DFT results

Mo16AgAu (C2/m) (-0.8% uniaxial strain along [100]) was studied in r2SCAN, where its cell volume per atom equals 16 Å³/atom.